r2SCAN predicts that LaAlO<sub>3</sub> (No. 156) has a m<sub>h</sub>* (harmonic average over directions) of 8.196 m0.
r2SCAN gives Sb3GaAs4 (R3m) a m<sub>h</sub>* (harmonic average over directions) of 0.246 m0.
rVV10 gives WMoTe<sub>4</sub> (No. 59) (-1.5% uniaxial strain along [001]) (remark: doubtful) a m<sub>h</sub>* (harmonic average over directions) of 0.668 m0.
GLLB-SC gives ScGe<sub>2</sub>SbTe<sub>5</sub> (No. 156) a m<sub>h</sub>* (harmonic average over directions) of 0.123 m0.
PW91 gives ScAlN2 (R-3m) (+2% biaxial strain in the (11-20) plane) a m<sub>h</sub>* (harmonic average over directions) of 0.485 m0, an E<sub>strain</sub> of 11.84 meV per atom and an average in-plane stress (σ<sub>xx</sub> + σ<sub>yy</sub>)/2 (tensile > 0) of 9.531 GPa.
PBEsol predicts that ScGa<sub>2</sub>AlSe<sub>6</sub> (No. 146) has a m<sub>h</sub>* (harmonic average over directions) of 0.997 m0, a Hill shear modulus of 20.36 GPa, an E<sub>Hill</sub> of 55.90 GPa, an elastic stiffness c11 of 113.7 GPa and an elastic stiffness c12 of 61.17 GPa.
PBEsol predicts that Y<sub>2</sub>PF<sub>3</sub> (No. 65) (at 6 GPa) has a m<sub>h</sub>* (harmonic average over directions) of 1.740 m0.
PBE gives Zn<sub>2</sub>Hg<sub>2</sub>S<sub>3</sub>Se (No. 25) (+1.6% uniaxial strain along [100], other dimensions held) (remark: doubtful: the gap is so narrow that the bands may be inverted) a m<sub>h</sub>* (harmonic average over directions) of 0.085 m0.